Computed values

With WC, we obtain for ErOF (Cmme, orthorhombic) a magnetic moment of 0.00 μB/atom.
With DFT-PBEsol, we obtain for Co2ScO6 (P-31m) a magnetic moment of 0.33 μB/atom.
Calculations on TaFe4Au (F-43m) with PBEsol+SOC yield a magnetic moment of 1.04 μB/atom.
Calculations on PuIn (P4/mmm, tetragonal) with PBEsol+D3(BJ)-ATM yield a magnetic moment of 2.79 μB/atom.